Calculated properties

MPB, on r2SCAN+rVV10 with the gap of HSE06 predicts that wurtzite MgTe [P6₃mc] has a lower wavelength bound of a waveguide's anomalous-dispersion regime of 793 nm.